DFT results

With ωB97M-V//r2SCAN+rVV10, we obtain for the reaction O-H* + MoO2Cl2 → O-MoO2Cl* + HCl at a full inhibitor layer of (diethylamino)trimethylsilane (bound by SiMe3(NEt2) + H* → SiC3H9* + C4H11N; 2.7 per nm²) on amorphous Al2O3 with 7.2 OH per nm² (1.11 nm² cell) (remark: not checked against measurements; one patch of a glass that a learned potential made; the slab has a lower form) a transition-state energy referenced to the reactants at infinite separation of 0.16 eV, an activation energy Ea referenced to the adsorbed state of 0.77 eV, a final-state energy with products adsorbed, relative to reactants at infinite separation of -0.45 eV and an E(separated products) − E(separated reactants) of -0.32 eV.